Calculated properties

formula	space group	functional	result
tetragonal AlInSc2N4	I-4m2	PBEsol+SOC	calculated band gap 1.33 eV
monoclinic Hf3Si4Ge7	Cm	DFT-PBE	volume 19.5 Å³/atom